Computed values

Crystal; Space group; System; Method; Result
orthorhombic ordered Cs0.5Na0.5I; Pna2_1; -; DFT (PBE); volume 51 Å³/atom
cubic Mg3Sc; Fm-3m; -; DFT (r2SCAN); volume 22 Å³/atom
rhombohedral ordered PbTe0.5S0.5; R-3m; -; DFT (PBE); volume 31 Å³/atom
orthorhombic HfCaO3; Pnma; gap: HSE06, wavelength: 589, thickness: 500; r²SCAN+rVV10 with independent particles and HSE06's gap, at 589 nm; "refractive index at 589 nm, if that lies below the direct gap 1.99; birefringence at 589 nm, if that lies below the direct gap 0.017"
Y2Mn6O9; C2/m; double counting: following, kelvin: 600; PBEsol+DMFT at 600 K; "magnetic ions' share of the states at the poorer edge of the gap by DMFT, taken as 0 if there is no gap or a wide band sets it 0.0 %; mean lasting moment of the Mn atoms by DMFT 4.8 μB"
TbAsO4; I41/amd; -; DFT (PBE); "shear modulus 53.3 GPa; Young's modulus 140 GPa"
Cs2TcBr6; Fm-3m; -; DFT (r2SCAN); "density 4.40 g/cm³; energy above competing phases -139 meV/atom; cohesive energy 3.10 eV/atom"
monoclinic CrNaCl3; Cc; -; r²SCAN+rVV10; computed band gap 0.2 eV
monoclinic AuKBr4; P2_1/c; -; hybrid DFT (HSE06); computed band gap 2.4 eV
Sc3NiGa3Ge2; P-62m; -; DFT (r2SCAN); formation energy -0.7 eV/atom
orthorhombic Mn3CuKSe4; Cmme; -; DFT (r2SCAN); formation energy -0.9 eV/atom
orthorhombic Lu2O2IF; Cmcm; -; HSEsol; formation energy -3.3 eV/atom
Hf4Os3Si; Im-3m; -; DFT (r2SCAN); formation energy -0.6 eV/atom
cubic ReNbTe; F-43m; -; hybrid DFT (HSE06); computed band gap 0.6 eV
monoclinic CuSi4P3; Pc; -; hybrid DFT (HSE06); computed band gap 0.7 eV
tetragonal GaNiSiH; I4/mmm; -; DFT (r2SCAN); volume 11 Å³/atom